Within r2SCAN+rVV10, Pca2₁ Hf0.5Zr0.5O2 with 6.25% La on cation sites, compensated by vacancies on 1.56% of O sites (biaxially strained (-3%) (001) film, single Hf15Zr15La2O63 SQS, coherent polarization reversal by exchange of the polar and nonpolar spacer layers) (remark: not checked against measurements) is found to have a polarization switching barrier of 70.7 meV per formula unit, a total energy change on polarization reversal with the dopant configuration frozen of 49.1 meV per formula unit and a spontaneous polarisation along c, taken as half the switched charge of 58.8 μC/cm².